Computed values

compound & space group & method & K_0 [GPa] \\
\hline
Ag3BaAs2 & C2/m, no. 12 & r2SCAN & 63 \\